V4KO9 [No. 7] by r2SCAN+U => G-modulus 26 GPa, Young's modulus (Y) 62 GPa
Zn2Ni4CoSi8 [No. 166] by PBEsol => G-modulus 51 GPa, Young's modulus (Y) 139 GPa
ordered Hg0.5Cd0.5I2 [No. 115] by TASK => calculated Eg^dir − Eg (TASK) 0.00 eV
PbThMo10Re2Se4S12 [P-1], temperature: 300 by r2SCAN => lattice thermal conductivity along the c axis at room temperature (BTE, r2SCAN) 1.00 W/(m K)
LaScN2 [P4/nmm], no spin by r2SCAN => density 5.62 g/cm^3, cohesive energy Ec 6.08 eV per atom
BiS2 [C2/m] by perturbation theory (r2SCAN) => electronic dielectric constant supplied to AMSET 11.9
PbSb2 [No. 129] by r2SCAN+rVV10 => ⟨ε2^inter⟩ (λ = 800–2500 nm) 99.7, average 700–1350 nm optical absorption per particle volume for a small spherical nanoparticle in water 1.0 μm² per μm³, average 400–700 nm optical absorption per particle volume for a small spherical nanoparticle in water 6.3 μm² per μm³
Tc2CrTi [No. 225] by r2SCAN => formation energy per atom -0.2 eV per atom
FeCa8Ge [No. 129], wavelength: 555, thickness: 10 by r2SCAN, for the best-conducting or the mean polarisation (remark: above a zero of ε1 at 0.14 eV that is too damped to count) => lowest plasmon energy (best-conducting or mean polarization) 3.98 eV
CsSb2I7 [No. 42] by r2SCAN+rVV10 => formation energy per atom -0.6 eV per atom
ErNaCs2F6 (100) surface [No. 225], different surface termination by r2SCAN => surface formation energy 0.5 J/m²
Zn2Pt3Te [No. 139], spin-orbit: if heavy by the Boltzmann equation for a metal (on r2SCAN's electron-phonon coupling, with PBEsol's spin-orbit correction) => ρph(300 K) 74.77 uOhm cm, lowest principal value of ρe-ph at room temperature from r2SCAN with any correction for spin-orbit interaction 66.60 uOhm cm, resistivity anisotropy ρ_max/ρ_min (r2SCAN, with any spin-orbit correction) 1.49, r2SCAN electron mean free path at room temperature, including any spin-orbit correction 3.7 nm, Drude momentum relaxation time of electrons at room temperature in r2SCAN, with any spin-orbit coupling correction included 7.0 fs, r2SCAN square-wire resistivity ρ (w = 8 nm, T = 300 K, any SOC correction included) 83.6 uOhm cm
BiGa4Sb3 (01-12) surface [No. 160] by r2SCAN => surface formation energy 0.6 J/m²
BiLiSe2 (0001) surface [No. 166] by r2SCAN+rVV10 => surface formation energy 0.4 J/m²
Si3P3H [No. 62] by r2SCAN => formation energy per atom -0.1 eV per atom
NiTa2O6 [P321] by r2SCAN+U (remark: without LO-TO splitting) => highest-frequency Γ mode without LO–TO splitting 872 cm-1
SiSF8 [No. 146] by r2SCAN+rVV10 => density 1.70 g/cm^3, energy above the convex hull of competing phases 84 meV atom⁻¹, cohesive energy Ec 4.03 eV per atom
Hf2B2As [R-3m] by vdW-DF3-opt2 => net spin moment 0.0 μB per atom
ScBiO4 [No. 65], start: r²SCAN by G₀W₀@r2SCAN => minimum direct G0W0 band gap (r2SCAN starting point) 1.93 eV, direct QP gap minus fundamental QP gap (G_0W_0 from r2SCAN) 0.00 eV
Ti6Sn7O26 [P21], (001) surface by r2SCAN => IP 6.0 eV
Zn2RbSb2 [No. 164] by the bands' velocities (r2SCAN, with PBEsol's spin-orbit correction) => Drude plasma frequency from r2SCAN, SOC-corrected where applicable 3.03 eV
PbS2 [P-3m1] by r2SCAN => V/N 26 Å³/atom
FeCa6N5 [No. 161] by HSE06 => calculated energy band gap 0.0 eV
W3HfO8 [No. 156] by r2SCAN+U => bulk modulus 214 GPa